Calculated properties

| Formula | Symmetry | Case | Functional | Remark | Result |
|---|---|---|---|---|---|
| Hf7TiMo6 | Pm | - | HSE06 | doubtful: it includes the strain energy of another functional's geometry | formation energy 0.15 eV per atom |
| brownmillerite Ca2Al2O5 | - | point defect Nb_Ca, 1 in 8 | HSE06 | - | calculated widest DOS gap near the Fermi level EF 2.860 eV; calculated gap between the highest occupied and lowest unoccupied levels 1.998 eV; total spin moment ms of the cell 3 Bohr magnetons |